Li2MgHf2N4 in Pm by HSE06 → theoretical minimum direct band gap 3.09 eV, theoretical SOC-corrected band gap 2.93 eV
PrPdGa2 in Cmcm, (021) surface by r2SCAN → E_surf 1.20 J m⁻²
Mg3 O16 Ru1 W4 in P2/c, No. 13 by r2SCAN+U → ΔEf -2.36 eV per atom
Ba1 La1 Pt4 in F-43m, No. 216 by r2SCAN → density ρ 14.25 g/cc, energy of cohesion 5.76 eV per atom, total density of states (TDOS) at EF 0.745 per eV per atom